| compound | space group | system | theory | work function [eV] |
|---|---|---|---|---|
| FePd₆Au₅ (010) | Cmmm | t_film = 6.0 Å | PBEsol | 5.29 |
| YZnGa₃ | - | (100)-oriented film, around 8 angstroms thick, outermost gallium swapped out for indium | HSE06 | 4.03 |